With r2SCAN+rVV10, we obtain for the band of the torsion of OH bonded to Si (one mode per cell) at the reacting site before the step O-Hf(C5H5)(NMe2)2* → O-HfH(C5H5)(NMe2)* + MeN=CH2 (earlier: HfCp(NMe2)3 binds at O-H and loses NMe2 as HNMe2) on hydroxylated α-cristobalite SiO2(101) (single silanols, 4.9 OH/nm²) (lateral cell size 1.6 nm²) a share of the named motion in the band of 71 %.